DFT results

When Re diffusion in bulk Ir is calculated with r2SCAN meta-GGA (remark: this method missed its lab check; not relaxed in its magnetic state), the activation energy for migration of the Re–vacancy pair on Ir sites is 3.38 eV.